Q: What does r2SCAN meta-GGA give for Cu at the (10-13)[1-210] symmetric tilt grain boundary in hcp Ru (1.5 solute atoms per nm²) (remark: this method missed its lab check)?
A: The segregation energy at the most stable site, relative to the most stable site in bulk Ru (negative = bound) is -0.60 eV.